crystal, space group, theory, D(E) averaged from about 0.2 eV below to about 0.2 eV above EF [states/eV per atom]
TiGaTa2C4, P2/m, rev-vdW-DF2, 0.225